Within DFT (PBEsol), Y5ScTa2O14 (C2/m) is found to have a hole effective mass mh* harmonically averaged over directions of 2.454 m₀. Within rev-vdW-DF2, MgGeO2 (P4mm) (remark: doubtful) is found to have a hole effective mass mh* harmonically averaged over directions of 1.669 m₀. Within rev-vdW-DF2, SSeTe2W2 (No. 156) is found to have a hole effective mass mh* harmonically averaged over directions of 0.984 m₀. Within DFT (PBEsol), InGa2Al3N6 (indium gallium aluminum nitride) (No. 8) (under uniaxial strain of +1% in the [001] direction, other dimensions fixed) is found to have a hole effective mass mh* harmonically averaged over directions of 0.676 m₀, a strain energy of 1.193 meV per atom and a σ (uniaxial, tension positive) of 3.502 GPa. Within DFT (PBEsol), In2Sc3Al3N8 (indium scandium aluminum nitride) (No. 6) (fixed In2Ga3Al3N8 cell) is found to have a hole effective mass mh* harmonically averaged over directions of 0.661 m₀. Within r2SCAN meta-GGA, GeSc2Se2Te2 (No. 119) is found to have a hole effective mass mh* harmonically averaged over directions of 0.220 m₀. PbSnO3 (lead tin oxide) (No. 12) was studied in DFT (PBE), where its hole effective mass mh* harmonically averaged over directions equals 1.169 m₀. Within r2SCAN meta-GGA, WMoO6 (tungsten molybdenum oxide) (No. 35) (-3% uniaxial deformation along [001]) (remark: doubtful) is found to have a hole effective mass mh* harmonically averaged over directions of 1.693 m₀. Within r2SCAN meta-GGA, KAu3S2 (C2/m) (+0.75% uniaxial strain along [001]) (remark: doubtful) is found to have a hole effective mass mh* harmonically averaged over directions of 0.365 m₀. K2NbBiO6 (potassium niobium bismuth oxide) (No. 225) was studied in mBJ (remark: doubtful), where its hole effective mass mh* harmonically averaged over directions equals 1.851 m₀. Within rev-vdW-DF2, MgPbO2 (magnesium lead oxide) (No. 99) (remark: doubtful) is found to have a hole effective mass mh* harmonically averaged over directions of 1.216 m₀. Within DFT (PBE), GeO6Si2 (No. 21) (-0.8% uniaxial deformation along [001]) (remark: doubtful: the differences between the cells may be largely numerical noise or rounding) is found to have a hole effective mass mh* harmonically averaged over directions of 2.857 m₀. orthorhombic O3SnSr (No. 62) was studied in PBE+D3, where its hole effective mass mh* harmonically averaged over directions equals 2.027 m₀. Ge5N8Sn (No. 6) (-0.5% (100) biaxial strain) was studied in r2SCAN meta-GGA (remark: doubtful), where its hole effective mass mh* harmonically averaged over directions equals 4.505 m₀. Within mBJ, B2MnO6Zr (No. 148) (remark: doubtful) is found to have a hole effective mass mh* harmonically averaged over directions of 2.715 m₀. Within DFT (PBEsol), Li4ScNbN4 (lithium scandium niobium nitride) (No. 10) (-3% uniaxial deformation along [100]) is found to have a hole effective mass mh* harmonically averaged over directions of 0.463 m₀, a strain energy of 5.527 meV per atom and a σ (uniaxial, tension positive) of -6.212 GPa. CaPbHf2O6 (Amm2) was studied in mBJ, where its hole effective mass mh* harmonically averaged over directions equals 0.752 m₀. GeSi5Sn2 (No. 35) was studied in DFT (PBEsol) (remark: doubtful: the gap is so narrow that the bands may be inverted), where its hole effective mass mh* harmonically averaged over directions equals 0.157 m₀. BaMnO3 (barium manganese oxide) (No. 160) (+4.5% (0001) biaxial strain) was studied in optB88-vdW (remark: doubtful), where its hole effective mass mh* harmonically averaged over directions equals 3.550 m₀. Within DFT (PBE), SrFCl (P4/nmm) (on the lattice of BaFCl) (remark: doubtful) is found to have a hole effective mass mh* harmonically averaged over directions of 2.444 m₀. GeSi7 (No. 121) (fixed SnSi7 cell) was studied in DFT (PBE), where its hole effective mass mh* harmonically averaged over directions equals 0.186 m₀, its VRH shear modulus G equals 57.77 GPa, its Young's modulus E in the Hill approximation equals 133.8 GPa, its C11 equals 126.4 GPa and its C12 equals 34.39 GPa. Within r²SCAN+rVV10, Cu2Na2SeTe (No. 99) is found to have a hole effective mass mh* harmonically averaged over directions of 0.325 m₀. Within WC, Al2TaNbO8 (Cm) (+1.5% biaxial strain in the (001) plane, other dimensions held) (remark: doubtful) is found to have a hole effective mass mh* harmonically averaged over directions of 2.992 m₀. Within DFT-LDA, Mg2O4Si (No. 164) (under uniaxial strain of +2% in the [0001] direction, other dimensions fixed) is found to have a hole effective mass mh* harmonically averaged over directions of 3.459 m₀, a strain energy of 4.304 meV per atom and a σ (uniaxial, tension positive) of 7.184 GPa. CdLi2O4Si (No. 20) (+1.5% uniaxial deformation along [001]) was studied in SCAN (remark: doubtful), where its hole effective mass mh* harmonically averaged over directions equals 3.073 m₀. GeO8Si3 (No. 10) (-2.4% uniaxial deformation along [100]) was studied in PBE+D3(BJ), where its hole effective mass mh* harmonically averaged over directions equals 1.310 m₀. A two-dimensional (2D) nanosheet of AlN2P was studied in PBE+D4 (remark: doubtful), where its hole effective mass mh* harmonically averaged over directions equals 1.832 m₀. Within PBE+D3(BJ), K5Sr2As3 (I4/mmm) (remark: doubtful: the gap is so narrow that the bands may be inverted) is found to have a hole effective mass mh* harmonically averaged over directions of 0.380 m₀. Within DFT-LDA, SeTeZn2 (No. 156) is found to have a hole effective mass mh* harmonically averaged over directions of 0.182 m₀. Within DFT (PBEsol), Al2In2N6ScY (No. 156) (under uniaxial strain of +1% in the [0001] direction, other dimensions fixed) is found to have a hole effective mass mh* harmonically averaged over directions of 0.691 m₀, a strain energy of 1.327 meV per atom and a σ (uniaxial, tension positive) of 4.037 GPa. HfO8SiZn4 (No. 82) was studied in DFT (PBE) (remark: doubtful), where its hole effective mass mh* harmonically averaged over directions equals 3.468 m₀. Ge2HfO6Sn (No. 123) was studied in r²SCAN+rVV10 (remark: doubtful), where its hole effective mass mh* harmonically averaged over directions equals 1.613 m₀.